Crystal & Space group & System & Method & Carbon-13 contact hyperfine coupling [MHz] & Dipolar part of the ¹³C hyperfine interaction, (A∥ − A$_{iso}$)/2 [MHz] & ∫(ρ↑ − ρ↓) dV over the atom's Voronoi cell [electrons] & s-projected spin magnetization within the atom's PAW sphere [electrons] & Spin-up minus spin-down p occupation in the atom's PAW sphere [electrons] \\
\hline
4H-SiC & P63mc & As on Si's site next to N on C's site, 4H polytype, charge +1, spin 1/2, on the hexagonal site of C and the quasi-cubic site of Si, about Cs symmetry, nucleus: C with 3 Si at 1.88 to 1.91 Å and 1 As at 1.92 Å, 1.92 Å from the atom with the most spin, mean of 2 alike & HSE06 & 12.5 & 4.97 & 0.050 & 0.003 & 0.019 \\